Task: estimate the r2SCAN+rVV10 result for ZnCrF6 in R-3.
Answer: maximum atom-resolved spin moment 1.730 Bohr magnetons